When perovskite BaTiO3 with 1 Zn for Ti and 2 La for Ba in 8 formula units (lowest arrangement found, stress-free, space group Cm, pseudocubic axes a ≤ b ≤ c, single domain at 0 K and fixed strain) is calculated with r²SCAN+rVV10 with PBEsol's Born charges and ε∞ (remark: this method missed its lab check; the cell is polar, so this may be a frozen ferroelectric's response), the lowest principal static permittivity is 39.4, the middle principal static permittivity is 61.6 and the highest principal static permittivity is 278.

When perovskite BaTiO3 where K substitutes for 2 Ba and Ta substitutes for 2 Ti, per 8 formula units (one quasi-random cell, stress-free, space group Cm, pseudocubic axes a ≤ b ≤ c, single domain at 0 K and fixed strain) is calculated with PBEsol (remark: the same calculation in r2SCAN+rVV10 missed its lab check; the cell is polar, so this may be a frozen ferroelectric's response), the lowest principal static permittivity is 37.3, the middle principal static permittivity is 66.0 and the highest principal static permittivity is 84.9.

When (Mg, Sb) co-doped anatase TiO2 (2 Mg_Ti + 4 Sb_Ti in 12 f.u.) (lowest arrangement found, stress-free, space group P-1, the ideal anatase cell's axes a ≤ b, single domain at 0 K and fixed strain) is calculated with PBEsol (remark: the same calculation in r2SCAN+rVV10 missed its lab check), the lowest principal static permittivity is 14.1, the middle principal static permittivity is 20.9 and the highest principal static permittivity is 36.2.

When Al-substituted perovskite BaZrO3 (1 Al_Zr + 1 H_i per 8 f.u.) (lowest arrangement found, stress-free, space group P1, pseudocubic axes a ≤ b ≤ c, single domain at 0 K and fixed strain) is calculated with PBEsol (remark: the same calculation in r2SCAN+rVV10 missed its lab check; a very soft mode makes the permittivity uncertain along one axis; functionals disagree on whether it's polar; the cell is polar, so this may be a frozen ferroelectric's response), the lowest principal static permittivity is 45.1, the middle principal static permittivity is 46.8 and the highest principal static permittivity is 53.6.

We ran PBEsol on the Ruddlesden-Popper phase Sr4Hf3O10 ((001) film at +2% biaxial strain, space group P21/c, the ideal Ruddlesden-Popper cell's axes a ≤ b, single domain at 0 K and fixed strain) (remark: not checked against measurements; the Ruddlesden-Popper cell can't hold tilts that may lower it) and found that its lowest principal static permittivity is 18.8, its middle principal static permittivity is 30.4 and its highest principal static permittivity is 54.8.

We ran r²SCAN+rVV10 with PBEsol's Born charges and ε∞ on perovskite (SrHfO3)_8 containing 1 substitutional Ce at Hf positions (stress-free, space group P-1, pseudocubic axes a ≤ b ≤ c, single domain at 0 K and fixed strain) (remark: this method missed its lab check) and found that its lowest principal static permittivity is 26.2, its middle principal static permittivity is 27.3 and its highest principal static permittivity is 33.9.

We ran r²SCAN+rVV10 with PBEsol's Born charges and ε∞ on (Dy, Ta) co-doped anatase TiO2 (1 Dy_Ti + 1 Ta_Ti in 16 f.u.) (lowest arrangement found, stress-free, space group P1, the ideal anatase cell's axes a ≤ b, single domain at 0 K and fixed strain) (remark: this method missed its lab check; the cell is polar, so this may be a frozen ferroelectric's response) and found that its lowest principal static permittivity is 25.7, its middle principal static permittivity is 53.6 and its highest principal static permittivity is 61.8.

We ran r²SCAN+rVV10 with PBEsol's Born charges and ε∞ on a perovskite cell of 8 BaTiO3 units with co-substitution of 3 Ba by La and 3 Ti by Al (one quasi-random cell, stress-free, space group Cm, pseudocubic axes a ≤ b ≤ c, single domain at 0 K and fixed strain) (remark: this method missed its lab check; functionals disagree over twofold along one direction; the cell is polar, so this may be a frozen ferroelectric's response) and found that its lowest principal static permittivity is 64.3, its middle principal static permittivity is 235 and its highest principal static permittivity is 293.

When (K, Ta) co-doped Ruddlesden-Popper Sr5Ti4O13 (2 K on Sr sites and 2 Ta on Ti sites per 2 formula units) (lowest arrangement found, stress-free, space group C2, the ideal Ruddlesden-Popper cell's axes a ≤ b, single domain at 0 K and fixed strain) is calculated with PBEsol (remark: the same calculation in r2SCAN+rVV10 missed its lab check; a very soft mode makes the permittivity uncertain along one axis; functionals disagree over twofold along one direction; the cell is polar, so this may be a frozen ferroelectric's response), the lowest principal static permittivity is 26.1, the middle principal static permittivity is 520 and the highest principal static permittivity is 620.

We ran LDA on perovskite BaTiO3 with 1 Sr for Ba and 1 Zr for Ti in 8 formula units (one quasi-random cell, stress-free, space group R3m, pseudocubic axes a ≤ b ≤ c, single domain at 0 K and fixed strain) (remark: the same calculation in r2SCAN+rVV10 missed its lab check; the cell is polar, so this may be a frozen ferroelectric's response) and found that its lowest principal static permittivity is 42.8, its middle principal static permittivity is 68.6 and its highest principal static permittivity is 68.6.

When perovskite BaTiO3 where K substitutes for 4 Ba and Ta substitutes for 4 Ti, per 8 formula units (one quasi-random cell, stress-free, space group Cc, pseudocubic axes a ≤ b ≤ c, single domain at 0 K and fixed strain) is calculated with LDA (remark: the same calculation in r2SCAN+rVV10 missed its lab check; the cell is polar, so this may be a frozen ferroelectric's response), the lowest principal static permittivity is 69.8, the middle principal static permittivity is 79.1 and the highest principal static permittivity is 108.

We ran r²SCAN+rVV10 with PBEsol's Born charges and ε∞ on a Ruddlesden-Popper Sr5Ti4O13 supercell (2 f.u.) in which Sn replaces 2 of the Ti atoms (lowest arrangement found, stress-free, space group Aea2, the ideal Ruddlesden-Popper cell's axes a ≤ b, single domain at 0 K and fixed strain) (remark: this method missed its lab check; a very soft mode makes the permittivity uncertain along one axis; functionals disagree over twofold along one direction; functionals disagree on whether it's polar; its symmetry isn't settled) and found that its lowest principal static permittivity is 26.7, its middle principal static permittivity is 1660 and its highest principal static permittivity is 2270.